Computed values

Task: estimate the DFT-PBEsol result for Sn2NiCo2S2 in C2/m.
Answer: density of electronic states g(E) within roughly 0.4 eV on either side of the Fermi level 0.665 states/eV per atom, spin polarisation of the electronic states near the Fermi level 0.29 %, largest single-site spin moment (m_max) 0.081 μB and energy of mixing ΔE_mix (reference states: Ni3Sn2S2 and Co3Sn2S2, both in space group R-3m) 16.25 meV/atom

Q: What does DFT-r2SCAN give for bcc In (remark: doubtful)?
A: The density of electronic states g(E) within roughly 0.4 eV on either side of the Fermi level is 0.550 states/eV per atom.

Q: What does DFT (LDA) give for Nb2CaBaO6 in P4mm?
A: The density of electronic states g(E) within roughly 0.4 eV on either side of the Fermi level is 0.255 states/eV per atom.

Q: What does DFT-PBE give for Hg replacing Al (Hg_{Al}) (next to 8 Al and 4 Ga) in ordered Ga0.25Al0.75 in Cmmm (1 in every 24 substituted)?
A: The density of electronic states g(E) within roughly 0.4 eV on either side of the Fermi level is 0.394 states/eV per atom.

Q: What does PBE+D3(BJ) give for Ta2PdS3Se3 in Cm?
A: The density of electronic states g(E) within roughly 0.4 eV on either side of the Fermi level is 0.165 states/eV per atom.

Task: estimate the DFT-r2SCAN result for W2MoHf3N6 in P3.
Answer: density of electronic states g(E) within roughly 0.4 eV on either side of the Fermi level 0.165 states/eV per atom

Task: estimate the DFT-PBEsol result for Cr in Im-3m.
Answer: density of electronic states g(E) within roughly 0.4 eV on either side of the Fermi level 0.732 states/eV per atom

Q: What does DFT-r2SCAN give for a neutral N-on-C antisite (site 2 of 2) in Ti4C3N in R-3m (32-atom cell)?
A: The density of electronic states g(E) within roughly 0.4 eV on either side of the Fermi level is 0.236 states/eV per atom.